Simulation summary

Crystal  Method  Remark  Result
the gas-phase dissociative ionization e⁻ + FeI → Fe + I⁺ + 2 e⁻  ωB97M-V//ωB97X-D3(BJ)  not checked against measurements; includes a large, rough spin-orbit shift; a ground state's spin is unsure  thermochemical threshold at 0 K 12.26 eV
AlH2Cp adsorbed on Al-terminated θ-CuAl2(001)  optB88-vdW//rev-vdW-DF2  the same calculation in rev-vdW-DF2 missed its lab check  formation energy (against AlH2Cp(g)) -1.76 eV; ΔEf (vs. Al(s), CH4(g), H2(g)) 4.64 eV
gas-phase reaction SrI2 → SrI + I  a collision-limit estimate on CCSD(T)//PBE0-D3(BJ)  not checked against measurements  upper bound on log10(k∞/s⁻¹) at 200 °C -22.5; upper bound on log10(k∞/s⁻¹) at 300 °C -15.8; upper bound on log10(k∞/s⁻¹) at 400 °C -11.1
gaseous ZnCl2(SMe2)  PBE0-D3(BJ)  -  distance from the central Zn to the ligand Cl atom 2.129 Å; distance from the central Zn to the ligand S atom 2.427 Å; q_IAO of the central Zn 1.34 e; Bader charge of the central Zn atom 1.08 e